DFT results

Bi3Sb3Se5S4, sheet by SevenNet-0 (machine-learned potential) => mixing enthalpy ΔH_mix with respect to BiSbS3 and BiSbSe3 in the same 2D structure -0.051 meV/atom
ordered BiSbSe1.5S1.5, 2D sheet by MACE-MPA-0 (machine-learned potential) => mixing enthalpy ΔH_mix with respect to BiSbS3 and BiSbSe3 in the same 2D structure 8.563 meV/atom